Calculated properties

HSE06 run on Cu2Mg2Ca (space group I4/mmm) (remark: without LO-TO splitting) finished: ω_max(Γ) = 278 cm⁻¹
r2SCAN run on NiV (space group P2/m) finished: ΔHf = -0.17 eV per atom
optB88-vdW run on ordered TiSi0.5Ge0.5 (space group Amm2) finished: ΔHf = -0.58 eV per atom
LDA run on Zn5MgS3Se3 (space group P3m1) finished: mean clamped-ion dielectric constant = 6.346, orientationally averaged refractive index in the long-wavelength limit = 2.519, birefringence Δn (ne − no) = -0.028
PBEsol run on Sn2Au4SbBi (space group I4/mmm) finished: cell volume per atom = 23.2 Å3/atom
LAK run on ordered La2Se1.5S1.5 (space group Pmc2_1) (remark: doubtful: it includes the strain energy of another functional's geometry) finished: ΔHf = -2.41 eV per atom
HSE06 run on NbFe2In (space group Fm-3m) finished: calculated band gap = 1.38 eV
SevenNet-0+D3(BJ) (machine-learned potential) run on Sr2SbAsH2 (space group Pm) (remark: doubtful: it relaxed to a cell whose proportions differ from the given one's by over 8%) finished: highest Gamma-point phonon wavenumber of the calculated cell = 2344 cm⁻¹
r2SCAN run on Ba2SrBr5Cl (space group Cm) (remark: doubtful) finished: me* = 0.36 mₑ
HSE06 run on AuGaSeTe (space group Cc) (remark: doubtful: it relaxed to a cell whose proportions differ from the given one's by over 8%) finished: ΔHf = -0.37 eV per atom
PBEsol run on MgHfIrZn (space group F-43m), on the lattice of MgTiIrZn finished: DOS near EF (about ±0.2 eV) = 0.527 states/eV per atom, mean magnitude of the group velocity on the Fermi surface = 4.875 10⁵ m/s, intraband plasma frequency ωp (isotropic average) = 4.860 eV, orientationally averaged ρλ figure of merit = 10.69 10⁻¹⁶ Ω m²
PBEsol run on MgTi3N (space group Pm-3m), on the lattice of MgZr3N finished: DOS near EF (about ±0.2 eV) = 0.920 states/eV per atom
r2SCAN+D3(BJ)-ATM run on ZnCu2Sr (space group R-3m) finished: DOS near EF (about ±0.2 eV) = 0.419 states/eV per atom, mean magnitude of the group velocity on the Fermi surface = 7.427 10⁵ m/s
HSE06 run on Cu3AgRu2 (space group Amm2), pressure: 1.5 GPa finished: DOS near EF (about ±0.2 eV) = 0.652 states/eV per atom
WC run on Mg2PbZnSe4 (space group I-42m) finished: calculated band gap = 1.51 eV
r2SCAN run on Ru3Nb2HfN6 (space group P312) finished: cell volume per atom = 10.4 Å3/atom
HSE06 run on WTa2 (space group I4/mmm) finished: calculated band gap = 0.00 eV
r2SCAN run on Ba6S5Te (space group C2/m), +6.75% shear strain between [001] and [010] (remark: without LO-TO splitting) finished: ω_max(Γ) = 221 cm⁻¹
optB88-vdW run on PbTa2 (space group I4/mmm) finished: ΔHf = 0.35 eV per atom
r2SCAN run on MnNb4 (space group I4/m), (001) in-plane biaxial strain of +2% (remark: without LO-TO splitting) finished: ω_max(Γ) = 243 cm⁻¹
PBEsol run on Au2IrCd3 (space group P4/mmm), in the Mg3IrAu2 lattice finished: DOS near EF (about ±0.2 eV) = 0.264 states/eV per atom, intraband plasma frequency ωp (isotropic average) = 6.170 eV, intraband plasma energy for polarisation parallel to the basal plane = 6.331 eV, c-axis Drude plasma frequency = 5.834 eV, orientationally averaged ρλ figure of merit = 12.83 10⁻¹⁶ Ω m², basal-plane ρλ = 11.86 10⁻¹⁶ Ω m²
HSE06 run on K2PbGeBr6 (space group R3), at 6 GPa finished: calculated band gap = 3.29 eV
PBEsol run on LiCu3TiTe4 (space group P-43m) finished: stiffness matrix element C44 = 14.15 GPa, Voigt-Reuss-Hill Poisson ratio ν_VRH = 0.346, longitudinal sound velocity vl (polycrystalline) = 3.343 km s⁻¹, transverse elastic wave velocity in the polycrystal = 1.620 km s⁻¹, ΘD (elastic) = 187.7 K
PBEsol run on Sr2CN2F2 (space group P-3m1) finished: calculated band gap = 3.75 eV
LDA run on WZrN (space group P31m), in the TiWN lattice finished: DOS near EF (about ±0.2 eV) = 0.291 states/eV per atom
LDA run on chromium monosilicide (space group P2_13) finished: ΔHf = -0.33 eV per atom; vs experimental value: formation enthalpy -15 kcal/mol (298 K)
LDA run on InYSbAsO8 (space group I-4m2) (remark: doubtful: it includes the strain energy of another functional's geometry) finished: ΔHf = -2.14 eV per atom
r2SCAN run on AlAgPd2 (space group P4/mmm) finished: stiffness matrix element C13 = 128.3 GPa, stiffness matrix element C33 = 178.3 GPa, stiffness matrix element C44 = 73.69 GPa, Voigt-Reuss-Hill Poisson ratio ν_VRH = 0.341, longitudinal sound velocity vl (polycrystalline) = 4.773 km s⁻¹, transverse elastic wave velocity in the polycrystal = 2.342 km s⁻¹
PBEsol run on Cu3Ti2Ca (space group P4/mmm) finished: stiffness matrix element C13 = 76.12 GPa, stiffness matrix element C33 = 151.9 GPa, stiffness matrix element C44 = 41.70 GPa, largest single-site spin moment (m_max) = 0.429 Bohr magnetons, Voigt-Reuss-Hill Poisson ratio ν_VRH = 0.343, longitudinal sound velocity vl (polycrystalline) = 4.957 km s⁻¹
rev-vdW-DF2 run on lithium monosilicide (space group P3m1) finished: DOS near EF (about ±0.2 eV) = 0.112 states/eV per atom
HSE03 run on AlZn2Cu3 (space group Cmmm) finished: calculated band gap = 0.00 eV
PBEsol run on Cs2Fr3HBr4 (space group C2/m) finished: mean clamped-ion dielectric constant = 2.829, orientationally averaged refractive index in the long-wavelength limit = 1.682